Computed values

compound; case; theory; remark; average formation energy per adsorbate with respect to H2 gas, 20.7 adsorbates/nm² [eV]
H overlayer of adatoms on Si-terminated Mo3Si(110); 1.35 nm² cell; RPBE//rev-vdW-DF2; "not checked against measurements; at best metastable in rev-vdW-DF2"; 0.01